## Cs3AcSb2O6 [P-3m1, no. 164], Sb-121 Moessbauer spectrometry
r2SCAN+rVV10 results
Sb isomer shift relative to InSb: 0.62 mm/s
signed quadrupole coupling constant (QCC) of Sb: 13.03 mm/s
Sb-site Vzz: -29.7 ×10²¹ V/m²
electric field gradient asymmetry η at the antimony nucleus: 0.00

## half-Heusler TiPdSb, Sb-121 Moessbauer spectrometry
r2SCAN meta-GGA results
Sb isomer shift relative to InSb: 2.18 mm/s
signed quadrupole coupling constant (QCC) of Sb: 0.33 mm/s
Sb-site Vzz: -0.74 ×10²¹ V/m²
electric field gradient asymmetry η at the antimony nucleus: 0.00

## Y2Sc2BiSb [I4mm, no. 107], Sb-121 Moessbauer spectrometry
r2SCAN+rVV10 results
Sb isomer shift relative to InSb: 2.04 mm/s
signed quadrupole coupling constant (QCC) of Sb: -0.52 mm/s
Sb-site Vzz: 1.19 ×10²¹ V/m²
electric field gradient asymmetry η at the antimony nucleus: 0.00

## SbAs2P [R3m, no. 160], Sb-121 Moessbauer spectrometry
r2SCAN+rVV10 results
Sb isomer shift relative to InSb: -2.92 mm/s
signed quadrupole coupling constant (QCC) of Sb: 5.12 mm/s
Sb-site Vzz: -11.7 ×10²¹ V/m²
electric field gradient asymmetry η at the antimony nucleus: 0.00

## Mn4Ni15Sb [P4/mmm], 121Sb Mössbauer spectrum
r2SCAN meta-GGA results
Sb isomer shift relative to InSb: 2.96 mm/s
signed quadrupole coupling constant (QCC) of Sb: -1.83 mm/s
Sb-site Vzz: 4.18 ×10²¹ V/m²
electric field gradient asymmetry η at the antimony nucleus: 0.00

## Sr3SbN [P63/mmc, no. 194], Sb-121 Moessbauer spectrometry
r2SCAN+rVV10 results
Sb isomer shift relative to InSb: 1.45 mm/s
signed quadrupole coupling constant (QCC) of Sb: -3.14 mm/s
Sb-site Vzz: 7.17 ×10²¹ V/m²
electric field gradient asymmetry η at the antimony nucleus: 0.00

## SnSb2Te4 [Cmcm, no. 63], Sb-121 Moessbauer spectrometry
r2SCAN+rVV10 results
Sb isomer shift relative to InSb: -6.06 mm/s
signed quadrupole coupling constant (QCC) of Sb: -1.08 mm/s
Sb-site Vzz: 2.45 ×10²¹ V/m²
electric field gradient asymmetry η at the antimony nucleus: 0.66

## La8Bi3SbTe4 [R-3m, no. 166], Sb-121 Moessbauer spectrometry
r2SCAN+rVV10 results
Sb isomer shift relative to InSb: 1.22 mm/s
signed quadrupole coupling constant (QCC) of Sb: -0.63 mm/s
Sb-site Vzz: 1.44 ×10²¹ V/m²
electric field gradient asymmetry η at the antimony nucleus: 0.00

## VPt6Sb [P4/mmm, no. 123], Sb-121 Moessbauer spectrometry
r2SCAN meta-GGA results
Sb isomer shift relative to InSb: 0.74 mm/s
signed quadrupole coupling constant (QCC) of Sb: -0.46 mm/s
Sb-site Vzz: 1.06 ×10²¹ V/m²
electric field gradient asymmetry η at the antimony nucleus: 0.00

## Ca2BiSb [R3m], 121Sb Mössbauer spectrum
r2SCAN+rVV10 results
Sb isomer shift relative to InSb: 0.63 mm/s
signed quadrupole coupling constant (QCC) of Sb: -18.16 mm/s
Sb-site Vzz: 41.4 ×10²¹ V/m²
electric field gradient asymmetry η at the antimony nucleus: 0.00

## Ru2SbTe3 [Pm], 121Sb Mössbauer spectrum
r2SCAN meta-GGA results
Sb isomer shift relative to InSb: -0.36 mm/s
signed quadrupole coupling constant (QCC) of Sb: -11.40 mm/s
Sb-site Vzz: 26.0 ×10²¹ V/m²
electric field gradient asymmetry η at the antimony nucleus: 0.97

## NiZnSb2 [P-3m1, no. 164], Sb-121 Moessbauer spectrometry
r2SCAN meta-GGA results
Sb isomer shift relative to InSb: -1.21 mm/s
signed quadrupole coupling constant (QCC) of Sb: -1.15 mm/s
Sb-site Vzz: 2.63 ×10²¹ V/m²
electric field gradient asymmetry η at the antimony nucleus: 0.00